DFT results

Crystal; Space group; System; Method; Remark; A_iso(⁶⁹Ga) [MHz]; Anisotropic part (A∥ − a_iso)/2 of the ⁶⁹Ga hyperfine interaction [MHz]
wurtzite GaN; P63mc; B on Ga's site next to Fe on Ga's site, charge -1, spin 2, about C1 symmetry, nucleus: Ga with 4 N at 1.91 to 2.00 Å, 3.09 Å from the atom with the most spin; PBEsol on HSE06 geometries; the isotropic part lacks core polarization; 6.99; 0.69